Calculated properties

| Crystal | Symmetry | System | Method | Difference between the highest and lowest coefficients of linear thermal expansion along the lattice axes over 300–1600 K, from molecular dynamics with a universal machine-learning interatomic potential [×10⁻⁶ K⁻¹] |
|---|---|---|---|---|
| CoNiBeSi | F-43m | temperature: 1600 | PET-OMat | 0.0 |
| PbZrO4 (lead zirconium oxide) | No. 13 | temperature: 1600 | PET-MAD | 26.9 |
| Re9Al8Si10 (rhenium aluminum silicide) | No. 107 | temperature: 1600 | PET-MAD | 1.2 |
| hexagonal NbSi2 | - | temperature: 1600 | PET-MAD | 1.2 |
| hexagonal VB2 | - | temperature: 1600 | PET-MAD | 7.1 |
| Tc9Al8Ge10 (technetium aluminum germanide) | No. 107 | temperature: 1600 | PET-MAD | 5.4 |
| Hf3N4 (hafnium nitride) | No. 12 | temperature: 1600 | PET-MAD | 2.2 |